We ran HSE06 + Boltzmann transport with a constant mean free path on Nb7Ru6B8 (space group P6/m) (r2SCAN lattice parameters and atomic positions) (remark: not checked against measurements) and found that its transverse orbital magnetoresistance ratio averaged over three axes for field times mean free path of 100 T nm is 3.1 %, its transverse orbital magnetoresistance ratio averaged over three axes for field times mean free path of 1000 T nm is 83 %, its orbital magnetoresistance with field parallel to current (average of three axes, B times mean free path = 100 T nm) is 1.2 % and its orbital magnetoresistance with field parallel to current (average of three axes, B times mean free path = 1000 T nm) is 22 %.